Zn migration along the Σ9 (221)[1-10] symmetrical tilt grain boundary in fcc Al
functional: DFT-PBEsol
remark: the same calculation in r2SCAN missed its lab check
vacancy-mediated migration barrier of substitutional Zn on Al sites along [1-10], as an Zn–vacancy pair: 0.41 eV
vacancy-mediated migration barrier of substitutional Zn on Al sites along [11-4], as an Zn–vacancy pair: 0.55 eV
Em of the Zn interstitial/interstitialcy along [1-10]: 0.39 eV
Em of the Zn interstitial/interstitialcy along [11-4]: 0.82 eV